Simulation summary

formula & symmetry & system & method & remark & result \\
\hline
CH3CNCH adsorbed on Ni-terminated δ-Ni2Si(100) (axes b < a < c) & - & - & RPBE//rev-vdW-DF2 & the same calculation in rev-vdW-DF2 missed its lab check & formation energy (against CH4(g), NH3(g) and H2(g)) 5.03 eV \\
tetragonal Ca5Hg3 & I4/mcm, tetragonal & geometry optimized at the r²SCAN level & LAK + Boltzmann transport with a constant mean free path & the same calculation in r2SCAN missed its lab check & ordinary weak-field Hall coefficient at 295 K (negative if electron-like) (field along a) -0.703 ×10⁻¹⁰ m³/C; ordinary weak-field Hall coefficient at 295 K (negative if electron-like) (field along c) -3.68 ×10⁻¹⁰ m³/C; ordinary weak-field Hall coefficient at 295 K (negative if electron-like) (averaged over directions) -1.69 ×10⁻¹⁰ m³/C \\
zinc-blende InAs & F-43m & interstitial Mo & DD-RSH-CAM & a lower state may be missing; a further charge may be stable; this method missed its lab check & lowest stable charge 0.00 e \\
hexagonal ruthenium & P6_3/mmc, hexagonal & uniaxial strain ⊥ (10-10), zero transverse strain & DFT-r2SCAN & - & stiffness of the softest long-wavelength acoustic wave (at 9% tensile strain) 100.2 GPa; stiffness of the softest long-wavelength acoustic wave (at 12% tensile strain) 73.2 GPa \\
a-InGaZnO4 with OH coverage of 6.9 nm⁻² & - & C atom (in C2H6Si; bonded to 3 H and Si; C-Si 1.88 Å) of the adsorbed product of the step O-H* + O-SiMe2(NMe2)* → (O)2SiMe2* + HNMe2 (earlier: SiMe2(NMe2)2 binds at O-H and loses NMe2 as HNMe2), at a coverage of 0.86/nm² & PBEsol ΔSCF on r2SCAN+rVV10 geometries & not checked against measurements; one small patch, and a learned potential made the glass; the surface is metastable, as it has a lower form; the product may have lower forms & core-level C 1s binding-energy shift (relative to C bonded to 3 H and Si in gaseous SiMe2(NMe2)2) -0.89 eV \\
2H-tungsten disulfide & - & tungsten-site yttrium (Y(W)) & G0W0 from r2SCAN + r2SCAN+rVV10 relaxation energies & less sure for a partly filled d or f shell; the carriers may be the host's own; a doubtful quasiparticle; not converged with the cell's size; not checked against measurements & transition level above valence band (0/-1) 0.18 eV \\
gas-phase negative ion formation via e⁻ + HfHF → HfF⁻ + H & - & - & B2GP-PLYP-D3(BJ)//ωB97X-D3(BJ) & not checked against measurements & thermochemical threshold energy at 0 K 2.50 eV \\
gaseous SnCl3 & - & name: tin trichloride & ωB97X-D3(BJ) & - & Sn-Cl distance (center to ligand) 2.315 Å; Cl-Sn-Cl angle 107 degrees \\
amorphous SiOCN containing 11 atomic percent hydrogen (modeled as Si40O40N18C10H14) & - & reaction Si-N + HF → Si-F + H-N of one molecule with one Si-N bond, one site chosen for a low-lying TS, bond length 1.73 Å, attacked Si neighbors: 2 O + 1 N + 1 C, leaving N neighbors: 3 Si, angles to the bond: 107°, 135° & PBE0-D3(BJ) on r2SCAN+rVV10 geometries & the glass is a bond-switching model; the highest of 2 saddles; the attacked bond doesn't fully break & calculated gap of the cell at Γ (at the transition state) 6.57 eV \\
the gas-phase abstraction HfCl4 + CH3 → HfCl3 + CH3Cl & - & - & ωB97X-D3(BJ) & - & Hirshfeld charge on the Hf in the first product 0.57 e; C-Cl distance (new bond in the second product) 1.77 Å; C-Cl Mayer bond order (new bond in the second product) 0.97; Hirshfeld charge on the C in the second product -0.08 e \\
bare RuAl(110) surface & - & surface Ru atom (bonded to H, 6 Al and 4 Ru; level with the adsorbate-free surface's top heavy atom; one of 2 alike) beside reacted AsH3 (split into AsH (on Al and Ru) and 2 × H (on Ru)), at a coverage of 1.00/nm² & RPBE ΔSCF on r2SCAN+rVV10 geometries & its lab check passed, but had no case like this; its calibration, in a metal, may not carry over; other products may be lower & core-level Ru 3d5/2 binding energy (from the Fermi level, calibrated to one measured line) 278.68 eV \\
(100) surface of β-ZrF4 & - & reaction Zr* + 4 F* + HBr(g) → Zr vacancy + ZrF3Br(g) + HF(g) at a top Zr atom (originally bonded to 6 F), surface unit cell of 1.54 nm² & ωB97M-V//r2SCAN+rVV10 & r2SCAN+rVV10 missed its lab check on which materials etch & overall reaction energy per atom removed 3.70 eV \\
polar orthorhombic (Pca21) HfO2 with Ti on 18.8% of the cation sites & - & stress-free, one quasi-random Hf26Ti6O64 cell & DFT-HSE06 & not checked against measurements & lattice constant a 5.310 Å; lattice constant b 4.973 Å; lattice constant c 5.036 Å \\
amorphous In-Ga-Zn oxide (In:Ga:Zn = 10:1:1) & - & O atom (bonded to 2 In and 1 Ga at 1.88 to 2.40 Å), defect-free, quenched sample 4 & HSE06 on r2SCAN geometries & such values missed their lab check; a learned potential made the glass & quadrupole coupling C_Q of ¹⁷O 3.88 MHz \\
CH2CCH* on Si-terminated PtSi(011) (setting with b < a < c) & - & - & rev-vdW-DF2 & this method missed its lab check & formation energy (against CH4(g) and H2(g)) 3.60 eV \\
gaseous Si(nBu)F2⁻ & - & singlet, anion of: butyldifluorosilicon & ωB97X-D3(BJ) & - & Si-C distance (center to ligand) 1.945 Å; Si-F distance (center to ligand) 1.694 Å; smallest C-Si-F angle 96 degrees; largest C-Si-F angle 97 degrees; F-Si-F angle 97 degrees \\
gas-phase dissociative ionization e⁻ + SnMe3(OCH2CF3) → SnMe2(OCH2CF3) + CH3⁺ + 2 e⁻ & - & - & ωB97M-V//ωB97X-D3(BJ) & not checked against measurements & thermochemical threshold energy at 0 K 12.71 eV \\
gas-phase ion-pair formation e⁻ + GaMe(OMe)2 → Ga(OMe)2⁺ + CH3⁻ + e⁻ & - & - & PBE0-D3(BJ)//ωB97X-D3(BJ) & not checked against measurements & thermochemical threshold energy at 0 K 10.64 eV \\
Ti adatom, S side, on free-standing monolayer Janus 2H-MoSSe & - & - & rev-vdW-DF2 & not checked against measurements & binding energy of the free neutral atom to the sheet (positive if bound) 3.70 eV \\
the aqueous cleavage of the Si-O bond of Si((CH2)3NH2)(OH)2-OSiH3 (a cluster model of a low-k film or a silane's monolayer) by OH⁻ & - & 3 further explicit waters, etchant at 1 mol/L, associative path & ωB97M-V/C-PCM//B3LYP-D4 & this method missed its lab check & Gibbs energy of the reactant complex relative to the separated reactants (25 °C) -7.3 kJ/mol; Gibbs energy of the first transition state relative to the separated reactants (Si-O forms, 25 °C) 49.3 kJ/mol; Gibbs energy of the intermediate relative to the separated reactants (adduct, 25 °C) 27.8 kJ/mol; Gibbs energy of the second transition state relative to the separated reactants (Si-O breaks, 25 °C) 45.4 kJ/mol; Gibbs energy of the product complex relative to the separated reactants (25 °C) -6.4 kJ/mol \\
orthorhombic ScAlGe & Cmcm, orthorhombic & r²SCAN geometry, a < c < b setting & PBEsol + Boltzmann transport with a constant relaxation time & the same calculation in r2SCAN missed its lab check on Hall coefficients for a constant mean free path; a component's sign depends on the scattering that is assumed & ordinary weak-field Hall coefficient at 295 K (negative if electron-like) (field along a) -0.618 ×10⁻¹⁰ m³/C; ordinary weak-field Hall coefficient at 295 K (negative if electron-like) (field along b) -3.01 ×10⁻¹⁰ m³/C; ordinary weak-field Hall coefficient at 295 K (negative if electron-like) (field along c) 6.46 ×10⁻¹⁰ m³/C; ordinary weak-field Hall coefficient at 295 K (negative if electron-like) (averaged over directions) 0.943 ×10⁻¹⁰ m³/C \\
YAG (YAG) & Ia-3d, cubic & yttrium-site germanium (Ge(Y)) & DFT-r2SCAN & - & Bader charge of the Ge atom (defect charge +1) 2.40 e; Bader charge of the Ge atom (defect charge -1) 1.32 e \\
substitutional nitrogen impurity (N_O) in amorphous In2O3 & - & O site, originally CN = 4 with r(O–In) = 2.12, 2.15, 2.17, 2.47 Å & DFT-HSE06 & a learned potential made the glass; not checked against measurements, and a related check on crystals missed; a single hole may be bound too weakly; one site in one model; includes a lasting rearrangement of the glass & transition level below conduction band (+1/0) -0.16 eV; transition level above valence band (+1/0) 2.20 eV \\
In-Ga-Zn oxide (amorphous, 3:1:2 metal atomic ratio) & - & O atom (neighbours Zn at 1.88 Å (which has 4 O), Zn at 1.91 Å (4 O), In at 2.14 Å (6 O)), pristine, quenched model 2, 1 eV broadening, energies calibrated against the measured ZnO peak & r2SCAN with a full core hole & not checked against measurements; a learned potential made the glass & peak cross-section of the O K-edge absorption (1st of 3 peaks) 1.11 Mb; peak cross-section of the O K-edge absorption (2nd of 3 peaks) 0.57 Mb; peak cross-section of the O K-edge absorption (3rd of 3 peaks) 0.44 Mb \\